- MgZr4N5 (Immm): r²SCAN+SOC density of states within about 0.2 eV of the Fermi level 0.234 states/eV per atom
- lanthanum iron zinc antimonide (La$_2$Fe$_3$ZnSb$_4$) (P$\bar{4}$m2): PBEsol density 8.116 g/cm³, mean distance to the nearest neighbour 2.690 Å, lattice constant a 4.443 Å, lattice constant c 10.34 Å, mean distance from the Fe site to its first shell of neighbours 2.560 Å
- Ca$_2$Cl$_3$Cs$_2$FH$_2$ (Cmme): PBEsol (remark: doubtful) hole mass (harmonic mean over directions) 2.712 m_e
- CdSbI (P21/m): HISS calculated band gap 0.86 eV
- La-Pd-Au-In compound La$_{12}$PdAuIn$_4$ (P$\bar{6}$2m), -2.25% (0001) biaxial strain, out-of-plane dimension fixed: HSE06 density of states within about 0.4 eV of the Fermi level 0.928 states/eV per atom, energy relative to the unstrained cell 9.836 meV/atom, mean in-plane stress, positive in tension -2.355 GPa
- Cs1 O2 Sm1 (R-3m): r²SCAN density of states within about 0.2 eV of the Fermi level 1.321 states/eV per atom, mean Fermi velocity 0.261 10⁵ m/s, spin polarisation near the Fermi level 100 %, largest spin moment on one atom 4.885 μB
- Sr2Ge3Se8 (C2/m): LDA density of states within about 0.4 eV of the Fermi level 0.348 states/eV per atom
- Ru-Pt-Pd-Ni compound Ru$_2$PtPdNi$_4$ (Pmm2): LDA (remark: doubtful: it includes the strain energy of another functional's geometry) energy of formation 0.19 eV/atom